Calculated properties

crystal	space group	functional	ΔH_f [eV/atom]
orthorhombic Y3Ni6N	Immm	r2SCAN	-0.43